{"compound": "Bi(SO4)2(H2O)6⁻ (aq)", "system": "distorted dodecahedral, singlet, ligand bound by 2 sulfuryl O; ligand, in any protonation state: sulfate", "method": "B3LYP-D4/C-PCM with no outer waters", "highest harmonic wavenumber [cm-1]": 3816}
{"compound": "[Pb(C2H7NO)(OH)]⁺(aq)", "system": "distorted trigonal pyramidal, singlet, ligand bound by 1 alcohol OH and 1 amine N, protonated at coordinated alcohol O; ligand, in any protonation state: ethanolamine", "method": "B3LYP-D4/C-PCM with no outer waters", "highest harmonic wavenumber [cm-1]": 3788}
{"compound": "aqueous species Cd(C3H4N2)2(H2O)4²⁺", "system": "octahedral, singlet, ligand bound by 2 ring N, protonated at ring N ×2; ligand, in any protonation state: pyrazole", "method": "B3LYP-D4/C-PCM with no outer waters", "highest harmonic wavenumber [cm-1]": 3833}
{"compound": "[Pb(C4H5O6)(H2O)4]⁺(aq)", "system": "roughly square pyramidal, singlet, ligand bound by 1 carboxyl O, protonated at alcohol O ×2 and carboxyl O; ligand, in any protonation state: L-tartrate", "method": "B3LYP-D4/C-PCM with no outer waters", "highest harmonic wavenumber [cm-1]": 3832}
{"compound": "WO2(C2HO4)(C2O4)(H2O)⁻ (aq)", "system": "distorted octahedral, singlet, ligand bound by 3 carboxyl O, protonated at carboxyl O; ligand, in any protonation state: oxalate", "method": "B3LYP-D4/C-PCM with no outer waters", "highest harmonic wavenumber [cm-1]": 3786}
{"compound": "[Cr(C2H8NO)(OH)(H2O)4]3+ (solvent: water)", "system": "octahedral, quartet, ligand bound by 1 alcohol OH, protonated at amine N and coordinated alcohol O; ligand, in any protonation state: ethanolamine", "method": "B3LYP-D4/C-PCM with no outer waters", "highest harmonic wavenumber [cm-1]": 3803}
{"compound": "aqueous [Bi(NH2OH)2(H2O)6]³⁺", "system": "distorted dodecahedral, singlet, ligand bound by 2 O on N, protonated at amine N ×2; ligand, in any protonation state: hydroxylamine", "method": "B3LYP-D4/C-PCM with no outer waters", "highest harmonic wavenumber [cm-1]": 3835}
{"compound": "aqueous [Ga(C5H7O2)2(H2O)2]⁺", "system": "octahedral, singlet, ligand bound by 4 carbonyl O; ligand, in any protonation state: acetylacetonate", "method": "B3LYP-D4/C-PCM with no outer waters", "highest harmonic wavenumber [cm-1]": 3805}
{"compound": "[FeI(H2O)5]⁺(aq)", "system": "spin quintet, in an octahedral ligand field", "method": "B3LYP-D4/C-PCM with no outer waters", "highest harmonic wavenumber [cm-1]": 3832}
{"compound": "[GeF(H2O)2]⁺(aq)", "system": "trigonal pyramid, spin singlet", "method": "B3LYP-D4/C-PCM with no outer waters", "highest harmonic wavenumber [cm-1]": 3764}
{"compound": "[Cd(C2H4NO2)2(H2O)2](aq)", "system": "distorted octahedral, singlet, ligand bound by 2 amine N and 2 carboxyl O; ligand, in any protonation state: glycinate", "method": "B3LYP-D4/C-PCM with no outer waters", "highest harmonic wavenumber [cm-1]": 3837}
{"compound": "WF5(OH)⁻ (aq)", "system": "octahedral, S = 1/2", "method": "B3LYP-D4/C-PCM with no outer waters", "highest harmonic wavenumber [cm-1]": 3721}
{"compound": "[Co(C2H8N2)2(H2O)2]3+ (solvent: water)", "system": "octahedral, singlet, ligand bound by 4 amine N; ligand, in any protonation state: ethylenediamine", "method": "B3LYP-D4/C-PCM with no outer waters", "highest harmonic wavenumber [cm-1]": 3788}
{"compound": "[CeF3(H2O)4](aq)", "system": "distorted pentagonal bipyramidal, doublet", "method": "B3LYP-D4/C-PCM with no outer waters", "highest harmonic wavenumber [cm-1]": 3846}
{"compound": "aqueous [Sn(NH2OH)2(H2O)2]²⁺", "system": "distorted seesaw, singlet, ligand bound by 2 O on N, protonated at amine N ×2; ligand, in any protonation state: hydroxylamine", "method": "B3LYP-D4/C-PCM with no outer waters", "highest harmonic wavenumber [cm-1]": 3822}
{"compound": "aqueous [Ge(C6H4NO2)(OH)5]²⁻ ion", "system": "octahedral, singlet, ligand bound by 1 carboxyl O; ligand, in any protonation state: picolinate", "method": "B3LYP-D4/C-PCM with no outer waters", "highest harmonic wavenumber [cm-1]": 3812}
{"compound": "[Te(C2H3O2)(OH)3(H2O)](aq)", "system": "distorted square pyramidal, singlet, ligand bound by 1 carboxyl O; ligand, in any protonation state: acetate", "method": "B3LYP-D4/C-PCM with no outer waters", "highest harmonic wavenumber [cm-1]": 3830}
{"compound": "[Ti(C4H4O6)(H2O)4]⁺(aq)", "system": "octahedral, doublet, ligand bound by 1 alcohol O and 1 carboxyl O, protonated at alcohol O and carboxyl O; ligand, in any protonation state: L-tartrate", "method": "B3LYP-D4/C-PCM with no outer waters", "highest harmonic wavenumber [cm-1]": 3826}
{"compound": "[Cd(H2PO4)2(H2O)4](aq)", "system": "octahedral, singlet, ligand bound by 2 phosphoryl O, protonated at phosphoryl O ×4; ligand, in any protonation state: phosphate", "method": "B3LYP-D4/C-PCM with no outer waters", "highest harmonic wavenumber [cm-1]": 3826}
{"compound": "aqueous [Sn(H2PO4)2(OH)2(H2O)2]", "system": "octahedral, singlet, ligand bound by 2 phosphoryl O, protonated at phosphoryl O ×4; ligand, in any protonation state: phosphate", "method": "B3LYP-D4/C-PCM with no outer waters", "highest harmonic wavenumber [cm-1]": 3781}
{"compound": "aqueous species CeO(C2H5NO2)(H2O)5²⁺", "system": "pentagonal bipyramidal, singlet, ligand bound by 1 carboxyl O, protonated at amine N; ligand, in any protonation state: glycinate", "method": "B3LYP-D4/C-PCM with no outer waters", "highest harmonic wavenumber [cm-1]": 3837}
{"compound": "[Sn(C2H8N2)(OH)]⁺(aq)", "system": "distorted trigonal pyramidal, singlet, ligand bound by 2 amine N; ligand, in any protonation state: ethylenediamine", "method": "B3LYP-D4/C-PCM with no outer waters", "highest harmonic wavenumber [cm-1]": 3794}
{"compound": "[Pb(C2HO4)(H2O)2]⁺(aq)", "system": "distorted seesaw, singlet, ligand bound by 2 carboxyl O, protonated at carboxyl O; ligand, in any protonation state: oxalate", "method": "B3LYP-D4/C-PCM with no outer waters", "highest harmonic wavenumber [cm-1]": 3819}
{"compound": "TiCl(OH)3(H2O)2⁻ (aq)", "system": "distorted octahedron, spin multiplicity 2", "method": "B3LYP-D4/C-PCM with no outer waters", "highest harmonic wavenumber [cm-1]": 3830}
{"compound": "Pd(C2O4)(OH)(H2O)⁻ (aq)", "system": "square planar, singlet, ligand bound by 2 carboxyl O; ligand, in any protonation state: oxalate", "method": "B3LYP-D4/C-PCM with no outer waters", "highest harmonic wavenumber [cm-1]": 3791}